Calculated properties

According to r²SCAN+rVV10, wurtzite GaN alloyed with Zn and Ge at 25% and 25% of the cation sites, respectively (cell and ions relaxed to zero stress, single Ga24Zn12Ge12N48 SQS cell) has a mean in-plane Born effective charge of N (plane normal to c) of -2.61 e and a mean transverse (Born) effective charge Z*T of N for displacement and polarization along c of -2.73 e.